At the r2SCAN+U level, Cr1 F4 (#9) shows a net spin moment of 0.00 μ_B/atom.